DFT results

formula  symmetry  case  functional  remark  result
BaSrTi2O6  Pmm2  1 + 1 superlattice  LDA  doubtful  hole conductivity effective mass (directional harmonic mean) 1.246 mₑ
FrCsPtH2  P4/mmm, tetragonal  2/2 superlattice  PET-MAD-S 1.6+D3(BJ) (machine-learned potential)  -  E_f -0.36 eV/atom
Fe3CoPd2  P2/m, monoclinic  -  EAM (force field)  -  compression modulus 163 GPa
Sc2SeSF2  P4mm, tetragonal  1/1 superlattice  PET-MAD-S 1.6 (machine-learned potential)  -  E_f -2.94 eV/atom